Calculated properties

ZrSiO4 (C2) by PBE => density 2.139 g/cm³, mean distance to the nearest neighbour 1.712 Å, lattice constant a 5.876 Å, lattice constant b 10.18 Å, lattice constant c 9.520 Å, β of the conventional cell 90.00 °; vs measured: ZrSiO4 (zircon, I41/amd): density 4.7 g/cm³ (298 K)
HfTiV2O8 (Pm), +2.4% biaxial strain in the (010) plane by r2SCAN => largest spin moment on one atom 0.974 μB
Zr2NbN3 (Immm, no. 71) by PBE => longest distance from Nb to its first shell of neighbours 2.276 Å
ordered Hf0.5Zr0.5O2 (P-4m2, no. 115) by PBEsol => formation energy -3.59 eV/atom
Zr2TaC (P6_3/mmc, no. 194) by r2SCAN => density of states within about 0.2 eV of the Fermi level 0.854 states/eV per atom
CoCl2, 2D sheet by HSE06 => largest spin moment on one atom 2.650 μB
Hf2Mo3N5 (I4/mmm, no. 139) by SevenNet-0 (machine-learned potential) => volume 10.9 Å³/atom
Ba2ZrGeO6 (Amm2, no. 38), cell parameters taken from Pb2ZrGeO6 by PBE0@PBE => calculated smallest direct gap 5.498 eV